Calculated properties

PBEsol predicts that Sn2GeSi5 (Cm) has a lattice constant a of 8.069 Å, a lattice constant b of 8.127 Å, a lattice constant c of 5.736 Å, a density of 3.977 g/cm³, a mean distance to the nearest neighbour of 2.440 Å and a β of the conventional cell of 90.23 °.

PET-OMat-S (machine-learned potential) predicts that Fe1 Ga4 La2 Ni1 (#38) (+1.2% (001) biaxial strain) has an energy relative to the unstrained cell of 2.225 meV/atom and a mean in-plane stress, positive in tension of 1.435 GPa.